At the DFT-PBEsol level, Ta2WCN2 (space group Pm) shows a computed band-gap energy of 0.0 eV.

At the HSE06@PBE level, a sheet of PbSnO2 (space group P4/nmm) (2 layers) shows a computed band-gap energy of 2.4 eV.